Computed values

Task: estimate the RPBE result for an isolated Nb adatom at the B-type step (triangular microfacet) on Ir(111) (remark: the same calculation in r2SCAN+rVV10 missed its lab check on barriers).
Answer: hopping barrier on the upper terrace 0.463 eV, hopping barrier along the step's foot 0.663 eV, barrier for descending the step by a hop, from its upper edge 0.777 eV, Ehrlich-Schwoebel barrier by a hop (descent saddle less terrace saddle) 0.444 eV, barrier for descending the step by exchange, from its upper edge 0.446 eV and Ehrlich-Schwoebel barrier by exchange (descent saddle less terrace saddle) 0.114 eV

Task: estimate the DFT-PBEsol result for a single Ag adatom at an A step (with a square microfacet) of Pt(111) (remark: the same calculation in r2SCAN+rVV10 missed its lab check on barriers).
Answer: hopping barrier on the upper terrace 0.129 eV, hopping barrier along the step's foot 0.412 eV, barrier for descending the step by a hop, from its upper edge 0.232 eV and Ehrlich-Schwoebel barrier by a hop (descent saddle less terrace saddle) 0.035 eV